Computed values

r2SCAN+rVV10 predicts that monoclinic C14H14O4 (space group P2_1) has an average C Bader charge of 0.27 e, an average H Bader charge of 0.06 e and an average O Bader charge of -1.16 e. r2SCAN+rVV10 gives FrNbCl6 (space group C2/c) an average Fr Bader charge of 0.91 e, an average Nb Bader charge of 2.47 e and an average Cl Bader charge of -0.56 e. DFT (r2SCAN) predicts that HfVCr4 (space group F-43m) has an average Hf Bader charge of 1.32 e, an average V Bader charge of 0.77 e and an average Cr Bader charge of -0.52 e. DFT (r2SCAN) gives SrBi2F11 (space group Ibam) an average Sr Bader charge of 1.78 e, an average Bi Bader charge of 2.84 e and an average F Bader charge of -0.68 e. r2SCAN+rVV10 predicts that orthorhombic LiTl2Br3 (space group Pnma) has an average Li Bader charge of 0.89 e, an average Tl Bader charge of 0.68 e and an average Br Bader charge of -0.75 e. r2SCAN+rVV10 predicts that tetragonal AgAlTe2 (space group I-42d) has an average Ag Bader charge of 0.16 e, an average Al Bader charge of 2.00 e and an average Te Bader charge of -1.08 e. DFT (r2SCAN) predicts that monoclinic Na2Li3AuO4 (space group C2/m) has an average Na Bader charge of 0.85 e, an average Li Bader charge of 0.89 e, an average Au Bader charge of 0.91 e and an average O Bader charge of -1.32 e. DFT (r2SCAN) predicts that Pt2Si3 (space group Pnma) has an average Pt Bader charge of -1.41 e and an average Si Bader charge of 0.94 e.